DFT results

compound, symmetry, case, method, remark, calculated energy band gap [eV], experimental value
La₂Sc₂Sn₂N, "I4/mmm, tetragonal", -, DFT (PBEsol), -, 0.00, -
MgNa₂SnS₄, "I4̄, tetragonal", -, DFT (PBEsol), doubtful: it relaxed to a cell whose proportions differ from the given one's by over 8%, 2.30, -
K₄SeSO₆, "P3m1, trigonal", "(0001) biaxial strain, ε = -2%", hybrid DFT (HSE06), -, 5.81, -
rocksalt BaO, "Fm3̄m, cubic", at a pressure of 0.5 GPa, LC-ωPBE, -, 8.46, "BaO (rocksalt, Fm-3m) at ambient pressure: band gap = 4.0 eV"
Pb₄SSe₂Te, "R3m, rhombohedral", -, MS1, -, 0.59, -
TiNbZn₂, "P4/mmm, tetragonal", +2% strain applied along the [100] axis, hybrid DFT (HSE06), -, 0.00, -
SrLa₂TiO₆, "R3̄, rhombohedral", -, hybrid DFT (HSE06), -, 4.80, -
La6MoO12, R-3, -, M11-L, -, 2.71, -
LaRu₂Si₂N, "I4/mmm, tetragonal", -, HISS, -, 0.00, -
Hf₂TiZrN₄, "P2/m, monoclinic", at the lattice parameters of Hf₂TiNbN₄, DFT (r2SCAN), -, 0.00, -
W₂Nb, "Cmcm, orthorhombic", "ε_biax = +2.4% in the (100) plane, all other strains zero", hybrid DFT (HSE06), -, 0.00, -
TaVO₅, "P1̄, triclinic", -, PBE0, -, 4.04, -